DFT results

formula, space group, functional, result
ordered AgI0.5Br0.5, "Amm2, orthorhombic", GGA-PBEsol, E_form -0.28 eV per atom
MgYAuIn, F-43m, PET-OMat-S (machine-learned potential), longitudinal wave speed cL in a polycrystal 3.376 km s⁻¹; aggregate shear-wave velocity VS 1.522 km s⁻¹; θD from elastic constants 181.4 K